RuYb [Pm-3m] by r2SCAN → C_abs/V of a small sphere in water (400–700 nm) 25 μm²/μm³, C_abs/V of a small sphere in water (700–1350 nm) 4.8 μm²/μm³
ordered Sr0.5Ca0.5Mg2 [F-43m] by r2SCAN → C_abs/V of a small sphere in water (400–700 nm) 34 μm²/μm³, C_abs/V of a small sphere in water (700–1350 nm) 2.6 μm²/μm³
Zr2Y3CaN6 [C2/m] by r2SCAN → C_abs/V of a small sphere in water (400–700 nm) 6.2 μm²/μm³, C_abs/V of a small sphere in water (700–1350 nm) 21 μm²/μm³
Rh3TmB [Pm-3m] by r2SCAN → C_abs/V of a small sphere in water (400–700 nm) 10 μm²/μm³, C_abs/V of a small sphere in water (700–1350 nm) 3.6 μm²/μm³
Sn3Mg2Ca [Cmmm] by r2SCAN → C_abs/V of a small sphere in water (400–700 nm) 14 μm²/μm³, C_abs/V of a small sphere in water (700–1350 nm) 3.6 μm²/μm³
La6S5 [C2/m] by r2SCAN+rVV10 → C_abs/V of a small sphere in water (400–700 nm) 40 μm²/μm³, C_abs/V of a small sphere in water (700–1350 nm) 10 μm²/μm³
ScY3 [P-6m2] by r2SCAN → C_abs/V of a small sphere in water (400–700 nm) 19 μm²/μm³, C_abs/V of a small sphere in water (700–1350 nm) 5.8 μm²/μm³
CuPtRh2 [I-4m2] by r2SCAN → C_abs/V of a small sphere in water (400–700 nm) 8.9 μm²/μm³, C_abs/V of a small sphere in water (700–1350 nm) 1.9 μm²/μm³
TaW8Mo3 [C2/m] by r2SCAN → C_abs/V of a small sphere in water (400–700 nm) 10 μm²/μm³, C_abs/V of a small sphere in water (700–1350 nm) 4.6 μm²/μm³
Al3Rh2V [P4/mmm] by r2SCAN → C_abs/V of a small sphere in water (400–700 nm) 15 μm²/μm³, C_abs/V of a small sphere in water (700–1350 nm) 5.1 μm²/μm³
Ti2Ni2Sn [Cmmm] by r2SCAN → C_abs/V of a small sphere in water (400–700 nm) 12 μm²/μm³, C_abs/V of a small sphere in water (700–1350 nm) 4.8 μm²/μm³
LaRuIn [Pnma] by r2SCAN → C_abs/V of a small sphere in water (400–700 nm) 13 μm²/μm³, C_abs/V of a small sphere in water (700–1350 nm) 4.2 μm²/μm³
Bi4Pd2Ni [C2/m] by r2SCAN → C_abs/V of a small sphere in water (400–700 nm) 14 μm²/μm³, C_abs/V of a small sphere in water (700–1350 nm) 3.1 μm²/μm³
CuNi6Mo2 [P4_2/mnm] by r2SCAN → C_abs/V of a small sphere in water (400–700 nm) 6.9 μm²/μm³, C_abs/V of a small sphere in water (700–1350 nm) 2.6 μm²/μm³
Chevrel-phase Mo6SrSe8 by r2SCAN → C_abs/V of a small sphere in water (400–700 nm) 6.0 μm²/μm³, C_abs/V of a small sphere in water (700–1350 nm) 2.2 μm²/μm³
ordered Zr0.5Ti0.5Al [P4/mmm] by r2SCAN → C_abs/V of a small sphere in water (400–700 nm) 16 μm²/μm³, C_abs/V of a small sphere in water (700–1350 nm) 6.8 μm²/μm³